Relaxed structures from a DFT study of Mo((CH3)3CN)2(N(CH3)2)2 adsorbed on Mo(321) precovered with 9.0 NH per nm²

They can include metastable forms and reference structures, such as a clean host or a free molecule. Learned potentials proposed many of the starting structures, and made any amorphous part.

A slab (C12H45Mo100N19), relaxed in rev-vdW-DF2 with the first 45 atoms held:
176
Lattice="13.6343 0 0 -5.9991 12.2436 0 0 0 30" pbc="T T F"
Mo 0 0 6
Mo 2.363 1.36 6
Mo 4.727 2.721 6
Mo 7.09 4.081 6
Mo 9.453 5.442 6
Mo -1.818 6.802 6
Mo 0.545 8.162 6
Mo 2.909 9.523 6
Mo 5.272 10.883 6
Mo 9.271 0.291 6.841
Mo 11.635 1.652 6.841
Mo 0.364 3.012 6.841
Mo 2.727 4.373 6.841
Mo 5.09 5.733 6.841
Mo 7.453 7.093 6.841
Mo -3.818 8.454 6.841
Mo -1.454 9.814 6.841
Mo 0.909 11.175 6.841
Mo 4.908 0.583 7.683
Mo 7.272 1.943 7.683
Mo 9.635 3.304 7.683
Mo -1.636 4.664 7.683
Mo 0.727 6.025 7.683
Mo 3.09 7.385 7.683
Mo 5.454 8.745 7.683
Mo 7.817 10.106 7.683
Mo -3.454 11.466 7.683
Mo 0.545 0.875 8.525
Mo 2.909 2.235 8.525
Mo 5.272 3.595 8.525
Mo 7.635 4.956 8.525
Mo 9.998 6.316 8.525
Mo -1.272 7.677 8.525
Mo 1.091 9.037 8.525
Mo 3.454 10.397 8.525
Mo 5.817 11.758 8.525
Mo 9.817 1.166 9.366
Mo 12.18 2.526 9.366
Mo 0.909 3.887 9.366
Mo 3.272 5.247 9.366
Mo 5.636 6.608 9.366
Mo 7.999 7.968 9.366
Mo -3.272 9.328 9.366
Mo -0.909 10.689 9.366
Mo 1.454 12.049 9.366
Mo 3.1 0.1 10.197
Mo 5.454 1.476 10.192
Mo 7.816 2.836 10.207
Mo 10.19 4.188 10.223
Mo -1.084 5.555 10.211
Mo 1.272 6.917 10.203
Mo 3.647 8.272 10.204
Mo 6.011 9.621 10.21
Mo -5.262 10.976 10.209
Mo 12.408 0.401 11.022
Mo 1.112 1.758 11
Mo 3.464 3.143 11.016
Mo 5.819 4.513 11.043
Mo 8.194 5.862 11.029
Mo -3.073 7.191 11.043
Mo -0.709 8.569 11.046
Mo 4.069 11.303 11.006
Mo 1.68 9.95 11.058
Mo 8.003 0.698 11.914
Mo 10.392 2.025 11.91
Mo -0.908 3.401 11.933
Mo 1.451 4.779 11.904
Mo 3.816 6.129 11.947
Mo -0.373 11.577 11.942
Mo 6.19 7.481 11.961
Mo 8.559 8.831 11.958
Mo -2.716 10.186 11.952
Mo 5.97 2.436 12.723
Mo 8.412 3.769 12.719
Mo 3.695 1.042 12.759
Mo 10.745 5.057 12.778
Mo -0.546 6.442 12.797
Mo 1.842 7.842 12.752
Mo 4.221 9.223 12.788
Mo 6.586 10.568 12.783
Mo -4.653 11.928 12.779
Mo 1.669 2.62 13.444
Mo 2.284 10.849 13.449
Mo 12.974 1.237 13.51
Mo 4.585 12.212 13.501
Mo 3.968 4.017 13.592
Mo 6.412 5.356 13.586
Mo 8.79 6.697 13.589
Mo -2.479 8.083 13.583
Mo -0.096 9.454 13.569
Mo 8.329 1.64 14.262
Mo 6.027 0.111 14.389
Mo 10.844 2.821 14.414
Mo -0.451 4.043 14.4
Mo 1.762 5.57 14.397
Mo 4.07 6.9 14.438
Mo 6.457 8.269 14.441
Mo 8.834 9.636 14.442
Mo -2.41 10.995 14.426
N 4.094 0.662 14.835
N 6.429 2.068 14.801
N 2.141 7.502 14.828
N -0.171 5.986 14.89
N 4.542 8.827 14.875
N 6.911 10.2 14.875
N -4.331 11.558 14.88
N 4.981 5.074 15.032
N 7.343 6.492 15.033
N 9.725 7.848 15.028
N -1.501 9.194 15.026
N 0.945 10.6 14.992
N 2.38 3.686 15.051
N 10.034 1.049 15.182
N -0.971 2.288 15.289
H 3.779 1.361 15.519
H 6.044 2.727 15.487
H -0.562 6.625 15.59
H 1.782 8.131 15.555
H 4.192 9.496 15.569
H 6.555 10.862 15.575
H -4.672 12.227 15.58
H 2.508 3.433 16.038
H 8.405 4.424 15.953
H 5.003 4.926 16.049
H 10.658 5.597 15.965
H 7.377 6.277 16.037
H 9.754 7.633 16.032
H -1.477 8.997 16.035
H 0.981 10.335 15.984
H 10.147 0.755 16.163
H -0.681 2.01 16.237
N 10.233 3.65 16.69
H 8.269 2.841 16.763
C 8.77 3.821 16.801
H 3.174 11.058 16.774
H -1.664 4.863 16.905
C 10.872 4.971 16.851
H 7.473 0.545 17.415
H 0.695 0.582 17.73
H 8.499 4.316 17.759
H 10.514 5.477 17.771
C 3.381 10.859 17.838
H 4.426 10.527 17.941
H 6.678 12.155 17.88
H 1.055 2.977 18.113
N 10.024 0.916 18.201
Mo 10.915 2.439 18.244
H 2.725 10.04 18.176
C -0.244 0.622 18.317
N -0.795 1.972 18.304
C 7.674 0.352 18.482
C 3.127 12.126 18.678
C 0.167 2.959 18.776
H -0.27 3.967 18.774
H 0.973 11.822 18.831
H 7.487 1.277 19.047
H 0 0.295 19.348
N 10.559 3.382 19.684
H 0.511 2.729 19.804
C 3.411 11.841 20.16
H 8.073 4.191 20.332
H 9.919 5.932 20.254
H 4.457 11.528 20.296
H 2.754 11.04 20.53
H 9.238 0.499 20.764
H -2.093 5.548 20.887
C 10.135 3.882 20.968
C 10.464 5.384 21.036
H 8.37 2.603 21.085
C 8.621 3.672 21.133
H 11.986 3.274 21.945
H 10.693 2.049 22.01
H 10.178 5.796 22.015
C 10.903 3.126 22.067
H 8.28 4.068 22.102
H 10.608 3.492 23.062

A slab (C12H45Mo100N19), relaxed in rev-vdW-DF2 with the first 45 atoms held:
176
Lattice="13.6343 0 0 -5.9991 12.2436 0 0 0 30" pbc="T T F"
Mo 0 0 6
Mo 2.363 1.36 6
Mo 4.727 2.721 6
Mo 7.09 4.081 6
Mo 9.453 5.442 6
Mo -1.818 6.802 6
Mo 0.545 8.162 6
Mo 2.909 9.523 6
Mo 5.272 10.883 6
Mo 9.271 0.291 6.841
Mo 11.635 1.652 6.841
Mo 0.364 3.012 6.841
Mo 2.727 4.373 6.841
Mo 5.09 5.733 6.841
Mo 7.453 7.093 6.841
Mo -3.818 8.454 6.841
Mo -1.454 9.814 6.841
Mo 0.909 11.175 6.841
Mo 4.908 0.583 7.683
Mo 7.272 1.943 7.683
Mo 9.635 3.304 7.683
Mo -1.636 4.664 7.683
Mo 0.727 6.025 7.683
Mo 3.09 7.385 7.683
Mo 5.454 8.745 7.683
Mo 7.817 10.106 7.683
Mo -3.454 11.466 7.683
Mo 0.545 0.875 8.525
Mo 2.909 2.235 8.525
Mo 5.272 3.595 8.525
Mo 7.635 4.956 8.525
Mo 9.998 6.316 8.525
Mo -1.272 7.677 8.525
Mo 1.091 9.037 8.525
Mo 3.454 10.397 8.525
Mo 5.817 11.758 8.525
Mo 9.817 1.166 9.366
Mo 12.18 2.526 9.366
Mo 0.909 3.887 9.366
Mo 3.272 5.247 9.366
Mo 5.636 6.608 9.366
Mo 7.999 7.968 9.366
Mo -3.272 9.328 9.366
Mo -0.909 10.689 9.366
Mo 1.454 12.049 9.366
Mo 3.106 0.104 10.2
Mo 5.461 1.47 10.193
Mo 7.825 2.825 10.201
Mo 10.199 4.186 10.214
Mo -1.073 5.55 10.213
Mo 1.279 6.916 10.22
Mo 3.644 8.271 10.221
Mo 6.003 9.624 10.216
Mo -5.264 10.983 10.206
Mo 12.405 0.403 11.02
Mo 1.137 1.772 11.024
Mo 3.495 3.143 11.027
Mo 5.855 4.522 11.022
Mo 8.218 5.868 11.012
Mo -3.063 7.196 11.031
Mo 4.063 11.298 11.013
Mo -0.714 8.56 11.059
Mo 1.676 9.939 11.068
Mo 8.016 0.692 11.915
Mo 10.398 2.027 11.903
Mo -0.887 3.397 11.932
Mo 8.545 8.844 11.925
Mo -2.723 10.191 11.95
Mo -0.367 11.57 11.939
Mo 1.47 4.768 11.955
Mo 3.822 6.132 11.969
Mo 6.185 7.492 11.965
Mo 6.003 2.436 12.744
Mo 8.425 3.773 12.722
Mo -4.658 11.961 12.742
Mo 3.702 1.041 12.784
Mo 10.755 5.071 12.766
Mo -0.542 6.432 12.791
Mo 1.851 7.828 12.787
Mo 4.227 9.224 12.793
Mo 6.594 10.594 12.789
Mo 12.964 1.254 13.496
Mo 1.737 2.628 13.486
Mo 4.127 3.999 13.492
Mo 6.493 5.34 13.482
Mo 8.845 6.667 13.495
Mo 2.276 10.842 13.458
Mo 4.574 12.22 13.514
Mo -2.514 8.056 13.558
Mo -0.119 9.429 13.577
Mo 8.316 1.623 14.274
Mo 6.023 0.075 14.388
Mo 10.811 2.855 14.382
Mo -0.442 4.051 14.396
Mo 8.83 9.664 14.381
Mo -2.429 10.922 14.434
Mo 1.831 5.481 14.519
Mo 4.195 6.849 14.522
Mo 6.57 8.232 14.511
N 6.425 2.019 14.839
N -0.134 6.022 14.818
N 2.244 7.454 14.822
N 4.613 8.808 14.819
N -4.326 11.565 14.832
N 4.095 0.592 14.854
N 6.917 10.213 14.861
N -1.532 9.108 15.038
N 0.943 10.547 14.989
N 10.03 1.071 15.183
N 8.529 7.782 15.213
N -1.034 2.292 15.252
N 1.38 3.596 15.281
N 3.69 4.998 15.27
N 6.068 6.359 15.253
H 6.031 2.655 15.543
H -0.455 6.668 15.546
H 1.95 8.133 15.531
H 4.323 9.476 15.539
H -4.682 12.21 15.545
H 3.774 1.267 15.559
H 6.565 10.831 15.6
H 8.415 4.628 15.926
H 10.671 5.725 15.947
H -1.466 8.903 16.043
H 1.003 10.309 15.987
H 8.816 7.475 16.149
H 10.162 0.814 16.172
H -0.679 2.049 16.184
H 1.741 3.268 16.185
H 3.995 4.636 16.18
H 6.38 5.994 16.16
H 8.22 3.045 16.721
N 10.213 3.778 16.656
H 3.274 11.103 16.728
C 8.759 4.004 16.773
H -1.641 4.937 16.825
C 10.897 5.077 16.817
H 7.529 0.539 17.393
H 8.511 4.502 17.734
H 0.769 0.912 17.784
H 10.586 5.58 17.756
C 3.513 10.92 17.789
H 12.786 0.152 17.854
H 4.575 10.638 17.869
H 2.905 10.072 18.143
N 10.066 1.006 18.156
Mo 10.884 2.571 18.22
C -0.19 0.884 18.339
H 1.007 3.284 18.329
N -0.81 2.203 18.351
C 7.745 0.341 18.455
C 3.218 12.175 18.634
H 1.079 11.779 18.801
C 0.072 3.213 18.919
H -0.403 4.203 18.908
H 7.526 1.252 19.032
H 0.037 0.534 19.366
N 10.449 3.483 19.656
H 0.347 2.967 19.964
C 3.532 11.896 20.112
H 9.6 5.978 20.183
H 4.59 11.62 20.233
H 7.9 4.085 20.276
H 2.909 11.07 20.488
H 9.334 0.546 20.721
H -2.393 5.737 20.839
C 9.976 3.963 20.93
C 10.179 5.488 20.979
H 8.323 2.544 21.064
C 8.482 3.631 21.091
H 11.863 3.525 21.927
H 9.849 5.889 21.95
H 10.677 2.196 22.001
C 10.796 3.288 22.044
H 8.103 4.016 22.049
H 10.464 3.641 23.033

A slab (C12H45Mo100N19), relaxed in rev-vdW-DF2 with the first 45 atoms held:
176
Lattice="13.6343 0 0 -5.9991 12.2436 0 0 0 30" pbc="T T F"
Mo 0 0 6
Mo 2.363 1.36 6
Mo 4.727 2.721 6
Mo 7.09 4.081 6
Mo 9.453 5.442 6
Mo -1.818 6.802 6
Mo 0.545 8.162 6
Mo 2.909 9.523 6
Mo 5.272 10.883 6
Mo 9.271 0.291 6.841
Mo 11.635 1.652 6.841
Mo 0.364 3.012 6.841
Mo 2.727 4.373 6.841
Mo 5.09 5.733 6.841
Mo 7.453 7.093 6.841
Mo -3.818 8.454 6.841
Mo -1.454 9.814 6.841
Mo 0.909 11.175 6.841
Mo 4.908 0.583 7.683
Mo 7.272 1.943 7.683
Mo 9.635 3.304 7.683
Mo -1.636 4.664 7.683
Mo 0.727 6.025 7.683
Mo 3.09 7.385 7.683
Mo 5.454 8.745 7.683
Mo 7.817 10.106 7.683
Mo -3.454 11.466 7.683
Mo 0.545 0.875 8.525
Mo 2.909 2.235 8.525
Mo 5.272 3.595 8.525
Mo 7.635 4.956 8.525
Mo 9.998 6.316 8.525
Mo -1.272 7.677 8.525
Mo 1.091 9.037 8.525
Mo 3.454 10.397 8.525
Mo 5.817 11.758 8.525
Mo 9.817 1.166 9.366
Mo 12.18 2.526 9.366
Mo 0.909 3.887 9.366
Mo 3.272 5.247 9.366
Mo 5.636 6.608 9.366
Mo 7.999 7.968 9.366
Mo -3.272 9.328 9.366
Mo -0.909 10.689 9.366
Mo 1.454 12.049 9.366
Mo 3.093 0.114 10.206
Mo 5.458 1.463 10.208
Mo 7.819 2.824 10.205
Mo 10.185 4.186 10.204
Mo -1.1 5.554 10.193
Mo 1.256 6.918 10.194
Mo 3.626 8.271 10.202
Mo 6.014 9.633 10.196
Mo -5.272 10.994 10.201
Mo 12.39 0.402 11.036
Mo 3.501 3.149 11.041
Mo 5.848 4.492 11.002
Mo 8.203 5.846 11.031
Mo -3.072 7.21 11.038
Mo -0.708 8.576 11.028
Mo 1.644 9.952 11.022
Mo 4.022 11.303 11.021
Mo 1.132 1.782 11.062
Mo -0.911 3.41 11.947
Mo 1.425 4.79 11.912
Mo 3.811 6.119 11.882
Mo 6.204 7.472 11.92
Mo 8.555 8.846 11.932
Mo -2.724 10.203 11.941
Mo 7.99 0.676 11.954
Mo 10.362 2.039 11.954
Mo -0.376 11.559 11.957
Mo 4.203 9.212 12.663
Mo 3.67 1.036 12.799
Mo 6.027 2.404 12.789
Mo 8.403 3.759 12.763
Mo 10.767 5.12 12.765
Mo -0.49 6.5 12.794
Mo 1.831 7.859 12.771
Mo 6.539 10.496 12.799
Mo -4.708 11.876 12.774
Mo 4.001 4.077 13.445
Mo 12.982 1.268 13.542
Mo 1.734 2.689 13.482
Mo 6.329 5.336 13.502
Mo 8.704 6.71 13.564
Mo -2.532 8.081 13.568
Mo -0.146 9.456 13.566
Mo 2.245 10.803 13.566
Mo 4.603 12.167 13.563
Mo 4.222 7.101 14.193
Mo 8.277 1.483 14.428
Mo 10.67 2.81 14.426
Mo -0.508 4.179 14.404
Mo 1.853 5.624 14.376
Mo 8.76 9.601 14.446
Mo 5.892 0.107 14.452
Mo 6.451 8.149 14.479
Mo -2.509 10.979 14.451
N 8.754 3.408 14.843
N 11.169 4.725 14.825
N -0.14 6.115 14.838
N 3.964 0.662 14.886
N 6.354 2.04 14.877
N 2.347 7.569 14.869
N 6.792 10.093 14.914
N -4.438 11.532 14.867
N 11.579 1.023 15.015
N 0.377 2.367 14.968
N 7.262 6.32 15.05
N 9.673 7.809 15.024
N -1.577 9.201 15.005
N 0.807 10.566 15.014
N 3.174 11.943 15.005
H 8.416 4.094 15.528
H 10.851 5.422 15.508
H 3.629 1.327 15.594
H 6.013 2.704 15.582
H -0.451 6.736 15.597
H 2.044 8.25 15.573
H 6.431 10.756 15.609
H -4.791 12.192 15.569
H 11.606 0.801 16.019
H 0.373 2.088 15.956
H 7.362 6.096 16.048
H 9.722 7.597 16.029
H -1.517 8.961 15.999
H 0.839 10.341 16.017
H 3.219 11.722 16.003
H 4.47 4.366 16.205
H 2.42 3.039 16.385
H 4.43 6.121 16.537
N 2.554 5.121 16.719
H 4.083 9.793 16.725
C 4.019 5.147 16.853
C 2.107 3.783 17.14
H 1.009 3.744 17.209
H -0.934 5.231 17.588
H -2.178 6.496 17.554
H 5.41 7.909 17.716
C 3.796 10.093 17.746
H 2.825 10.614 17.708
N -0.202 7.212 17.788
H 4.33 4.957 17.903
C -1.222 6.199 18.031
Mo 1.679 6.548 17.968
N 2.722 7.961 18.034
H -1.61 8.786 17.966
H 0.111 9.284 18.033
H 2.534 3.52 18.126
H 4.551 10.79 18.143
C -0.602 8.504 18.33
C 3.684 8.855 18.649
C 5.051 8.155 18.729
H -1.411 6.049 19.114
H 5.789 8.821 19.205
H 4.98 7.228 19.317
H -0.66 8.489 19.439
N 1.673 5.713 19.514
C 3.199 9.261 20.048
H 2.209 9.735 19.989
H 1.722 3.149 20.357
H 3.902 9.975 20.504
H 0.112 3.863 20.633
H 3.814 4.568 20.667
H 3.123 8.38 20.701
C 1.761 5.268 20.882
C 1.156 3.856 20.98
C 3.235 5.237 21.321
H 3.677 6.241 21.264
H -0.096 6.25 21.464
H 1.357 7.257 21.688
C 0.96 6.236 21.772
H 1.179 3.499 22.021
H 3.323 4.875 22.357
H 1.014 5.922 22.825

A slab (C12H45Mo100N19), relaxed in rev-vdW-DF2 with the first 45 atoms held:
176
Lattice="13.6343 0 0 -5.9991 12.2436 0 0 0 30" pbc="T T F"
Mo 0 0 6
Mo 2.363 1.36 6
Mo 4.727 2.721 6
Mo 7.09 4.081 6
Mo 9.453 5.442 6
Mo -1.818 6.802 6
Mo 0.545 8.162 6
Mo 2.909 9.523 6
Mo 5.272 10.883 6
Mo 9.271 0.291 6.841
Mo 11.635 1.652 6.841
Mo 0.364 3.012 6.841
Mo 2.727 4.373 6.841
Mo 5.09 5.733 6.841
Mo 7.453 7.093 6.841
Mo -3.818 8.454 6.841
Mo -1.454 9.814 6.841
Mo 0.909 11.175 6.841
Mo 4.908 0.583 7.683
Mo 7.272 1.943 7.683
Mo 9.635 3.304 7.683
Mo -1.636 4.664 7.683
Mo 0.727 6.025 7.683
Mo 3.09 7.385 7.683
Mo 5.454 8.745 7.683
Mo 7.817 10.106 7.683
Mo -3.454 11.466 7.683
Mo 0.545 0.875 8.525
Mo 2.909 2.235 8.525
Mo 5.272 3.595 8.525
Mo 7.635 4.956 8.525
Mo 9.998 6.316 8.525
Mo -1.272 7.677 8.525
Mo 1.091 9.037 8.525
Mo 3.454 10.397 8.525
Mo 5.817 11.758 8.525
Mo 9.817 1.166 9.366
Mo 12.18 2.526 9.366
Mo 0.909 3.887 9.366
Mo 3.272 5.247 9.366
Mo 5.636 6.608 9.366
Mo 7.999 7.968 9.366
Mo -3.272 9.328 9.366
Mo -0.909 10.689 9.366
Mo 1.454 12.049 9.366
Mo 3.098 0.099 10.198
Mo 5.452 1.474 10.191
Mo 7.815 2.831 10.206
Mo 10.191 4.191 10.217
Mo -1.081 5.556 10.209
Mo 1.273 6.917 10.203
Mo 3.648 8.275 10.207
Mo 6.011 9.622 10.214
Mo -5.263 10.975 10.214
Mo 12.412 0.397 11.036
Mo 1.113 1.761 11.006
Mo 3.46 3.14 11.015
Mo 5.822 4.513 11.036
Mo 8.192 5.862 11.027
Mo -3.071 7.195 11.04
Mo -0.705 8.572 11.048
Mo 4.071 11.304 11.023
Mo 1.683 9.949 11.061
Mo 8 0.695 11.929
Mo 10.392 2.02 11.906
Mo -0.898 3.407 11.923
Mo 1.451 4.781 11.906
Mo 3.82 6.131 11.94
Mo -0.372 11.576 11.942
Mo 6.191 7.479 11.963
Mo 8.56 8.83 11.962
Mo -2.717 10.185 11.956
Mo 5.965 2.439 12.717
Mo 8.403 3.763 12.714
Mo 10.745 5.077 12.749
Mo 3.685 1.038 12.757
Mo -0.547 6.444 12.795
Mo 1.843 7.838 12.76
Mo 4.224 9.218 12.795
Mo 6.586 10.563 12.799
Mo -4.657 11.928 12.788
Mo 12.989 1.246 13.511
Mo 1.653 2.633 13.465
Mo 2.288 10.853 13.464
Mo 4.557 12.191 13.523
Mo 3.981 4.02 13.571
Mo 6.413 5.348 13.588
Mo 8.796 6.684 13.586
Mo -2.476 8.085 13.583
Mo -0.096 9.451 13.572
Mo 8.298 1.662 14.293
Mo 10.822 2.809 14.268
Mo 6.024 0.113 14.383
Mo -0.505 4.053 14.42
Mo 1.751 5.554 14.399
Mo 4.061 6.903 14.434
Mo 6.458 8.256 14.449
Mo 8.841 9.623 14.448
Mo -2.413 10.994 14.429
N 4.088 0.663 14.831
N 6.389 2.077 14.791
N 2.132 7.491 14.836
N -0.178 5.981 14.901
N 4.543 8.824 14.885
N 6.915 10.186 14.883
N -4.336 11.546 14.885
N 2.433 3.693 15.025
N 4.967 5.089 15.02
N 7.352 6.482 15.03
N 9.73 7.831 15.027
N -1.503 9.194 15.029
N 0.943 10.603 14.997
N 10.019 1.155 15.213
N -1.074 2.321 15.303
H 3.783 1.375 15.507
H 5.979 2.684 15.513
H -0.577 6.615 15.601
H 1.767 8.118 15.562
H 4.196 9.497 15.579
H 6.572 10.837 15.599
H -4.684 12.204 15.592
H 2.636 3.46 16.015
H 4.951 4.95 16.041
H 7.434 6.232 16.021
H 9.773 7.577 16.021
H -1.478 8.994 16.037
H 0.988 10.344 15.99
H 10.254 0.829 16.158
H -0.877 1.957 16.243
H 7.806 3.252 16.748
H 6.835 1.038 17.314
H 1.687 1.35 17.279
H 0.724 3.547 17.414
H 7.015 4.717 17.399
H 3.329 7.426 17.37
H 5.864 7.379 17.399
C 7.279 3.678 17.626
N 6.079 2.91 17.939
H 1.726 4.928 17.935
H 3.295 1.022 17.955
N 2.703 3.059 17.984
C 2.393 1.64 18.084
C 1.5 3.872 18.136
C 6.402 1.516 18.217
H 5.503 0.945 18.495
H 7.991 3.67 18.477
C 5.858 7.409 18.501
C 3.346 7.518 18.468
N 4.51 5.401 18.596
H 3.389 8.587 18.731
Mo 4.448 3.648 18.793
H 5.929 8.463 18.813
H 6.741 6.872 18.878
H 2.411 7.096 18.868
H 7.137 1.429 19.043
C 4.565 6.777 19.046
H 1.928 1.38 19.058
H 1.07 3.786 19.155
N 4.444 3.121 20.474
C 4.547 6.837 20.578
H 4.593 7.882 20.922
H 5.407 6.291 20.994
H 3.626 6.379 20.967
H 5.054 0.725 21.486
H 3.297 0.996 21.633
H 6.673 2.646 21.874
C 4.5 2.798 21.875
C 4.28 1.282 22.034
H 2.412 3.318 22.213
H 6.057 4.264 22.3
C 5.886 3.185 22.421
H 3.555 4.648 22.537
C 3.4 3.565 22.629
H 4.324 0.992 23.096
H 5.965 2.935 23.49
H 3.407 3.3 23.697

A slab (C12H45Mo100N19), relaxed in rev-vdW-DF2 with the first 45 atoms held:
176
Lattice="13.6343 0 0 -5.9991 12.2436 0 0 0 30" pbc="T T F"
Mo 0 0 6
Mo 2.363 1.36 6
Mo 4.727 2.721 6
Mo 7.09 4.081 6
Mo 9.453 5.442 6
Mo -1.818 6.802 6
Mo 0.545 8.162 6
Mo 2.909 9.523 6
Mo 5.272 10.883 6
Mo 9.271 0.292 6.842
Mo 11.635 1.652 6.842
Mo 0.364 3.012 6.842
Mo 2.727 4.373 6.842
Mo 5.09 5.733 6.842
Mo 7.453 7.094 6.842
Mo -3.818 8.454 6.842
Mo -1.454 9.814 6.842
Mo 0.909 11.175 6.842
Mo 4.908 0.583 7.683
Mo 7.272 1.943 7.683
Mo 9.635 3.304 7.683
Mo -1.636 4.664 7.683
Mo 0.727 6.025 7.683
Mo 3.09 7.385 7.683
Mo 5.454 8.745 7.683
Mo 7.817 10.106 7.683
Mo -3.454 11.466 7.683
Mo 0.545 0.874 8.525
Mo 2.909 2.235 8.525
Mo 5.272 3.595 8.525
Mo 7.635 4.956 8.525
Mo 9.998 6.316 8.525
Mo -1.272 7.676 8.525
Mo 1.091 9.037 8.525
Mo 3.454 10.397 8.525
Mo 5.817 11.758 8.525
Mo 9.817 1.166 9.366
Mo 12.18 2.526 9.366
Mo 0.909 3.887 9.366
Mo 3.272 5.247 9.366
Mo 5.636 6.608 9.366
Mo 7.999 7.968 9.366
Mo -3.272 9.328 9.366
Mo -0.909 10.689 9.366
Mo 1.454 12.049 9.366
Mo 3.098 0.099 10.198
Mo 5.452 1.474 10.191
Mo 7.816 2.831 10.205
Mo 10.191 4.191 10.218
Mo -1.081 5.556 10.21
Mo 1.273 6.918 10.204
Mo 3.647 8.274 10.206
Mo 6.012 9.622 10.214
Mo -5.263 10.975 10.213
Mo 12.413 0.398 11.036
Mo 1.113 1.762 11.006
Mo 3.46 3.14 11.015
Mo 5.822 4.514 11.037
Mo 8.192 5.862 11.028
Mo -3.072 7.195 11.042
Mo -0.705 8.571 11.048
Mo 4.071 11.305 11.022
Mo 1.683 9.949 11.061
Mo 8 0.695 11.928
Mo 10.393 2.02 11.906
Mo -0.898 3.407 11.924
Mo 1.451 4.781 11.906
Mo 3.82 6.131 11.941
Mo -0.372 11.576 11.941
Mo 6.192 7.479 11.965
Mo 8.56 8.83 11.963
Mo -2.717 10.185 11.956
Mo 5.965 2.44 12.716
Mo 8.403 3.764 12.714
Mo 3.685 1.038 12.757
Mo 10.744 5.077 12.75
Mo -0.546 6.445 12.795
Mo 1.844 7.838 12.761
Mo 4.224 9.218 12.792
Mo 6.586 10.565 12.797
Mo -4.657 11.928 12.788
Mo 12.989 1.247 13.512
Mo 1.652 2.634 13.465
Mo 2.287 10.853 13.463
Mo 4.557 12.191 13.524
Mo 3.981 4.02 13.573
Mo 6.413 5.347 13.589
Mo 8.795 6.683 13.592
Mo -2.476 8.084 13.584
Mo -0.096 9.451 13.572
Mo 8.298 1.662 14.291
Mo 10.823 2.809 14.267
Mo 6.025 0.112 14.381
Mo -0.505 4.055 14.422
Mo 1.751 5.555 14.399
Mo 4.067 6.905 14.435
Mo 6.457 8.256 14.448
Mo 8.842 9.623 14.448
Mo -2.413 10.993 14.429
N 4.089 0.663 14.83
N 6.388 2.078 14.787
N 2.139 7.489 14.84
N -0.177 5.983 14.901
N 4.54 8.833 14.872
N 6.916 10.185 14.882
N -4.336 11.547 14.884
N 2.434 3.694 15.025
N 4.969 5.086 15.023
N 7.347 6.482 15.035
N 9.73 7.831 15.029
N -1.502 9.194 15.03
N 0.943 10.602 14.997
N 10.018 1.157 15.214
N -1.074 2.322 15.304
H 3.785 1.375 15.505
H 5.979 2.681 15.512
H -0.575 6.617 15.6
H 1.781 8.122 15.565
H 4.194 9.498 15.575
H 6.572 10.838 15.597
H -4.683 12.204 15.592
H 2.634 3.462 16.017
H 4.96 4.939 16.042
H 7.412 6.226 16.027
H 9.773 7.579 16.023
H -1.478 8.994 16.038
H 0.989 10.345 15.991
H 10.252 0.831 16.158
H -0.876 1.958 16.244
H 7.811 3.156 16.784
H 1.6 1.417 17.217
H 6.8 0.944 17.253
H 4.777 7.556 17.328
H 0.734 3.648 17.423
H 7.03 4.614 17.462
C 7.278 3.565 17.667
H 3.189 0.994 17.89
N 6.065 2.802 17.94
H 3.109 7.382 17.93
C 2.313 1.647 18.035
N 2.686 3.053 17.986
H 1.793 4.965 17.997
C 6.363 1.394 18.167
C 1.519 3.914 18.159
C 4.144 7.615 18.227
H 5.453 0.827 18.413
H 7.978 3.527 18.526
H 4.18 8.648 18.608
N 4.557 5.295 18.736
Mo 4.448 3.539 18.825
H 6.736 6.864 18.759
H 7.087 1.263 18.998
H 1.831 1.375 18.997
H 1.078 3.813 19.172
C 4.635 6.628 19.297
C 6.101 6.927 19.656
H 6.195 7.941 20.074
H 2.706 6.477 20.299
H 6.469 6.202 20.396
N 4.412 2.934 20.479
C 3.75 6.715 20.549
H 3.786 7.73 20.974
H 4.096 6.002 21.311
H 3.711 0.585 21.549
H 5.486 0.75 21.595
C 4.409 2.623 21.884
C 4.546 1.098 22.048
H 2.234 2.602 22.007
H 6.541 3.007 22.104
H 2.967 4.183 22.379
H 5.51 4.42 22.447
C 3.082 3.097 22.503
C 5.595 3.33 22.562
H 4.544 0.819 23.113
H 3.049 2.859 23.576
H 5.624 3.093 23.636
